{"formula": "TaP2NCl12", "sg": "No. 15", "xc": "r2SCAN+rVV10", "Cl 3p orbital occupancy per atom": 5.2, "centroid of the occupied Cl 3p PDOS (E_VBM = 0) [eV]": -2.14}